Simulation summary

## tetragonal Cd7PSr (I4mm)
DFT (r2SCAN) results
volume: 23.0 Å³ per atom

## orthorhombic BClSe (Amm2)
r2SCAN+rVV10 results
energy of formation: -0.56 eV per atom

## trigonal Ba6HI2N3 (P-3m1)
r2SCAN+rVV10 results
net moment: 0.00 μB per atom

## monoclinic Mg2O12Re2W (P2_1/c)
DFT (r2SCAN) results
volume: 16.9 Å³ per atom